Bi2GaInS6 in P-6m2, -1.5% uniaxial strain along [0001] / SevenNet-0 (machine-learned potential) / volume 25.1 A^3/atom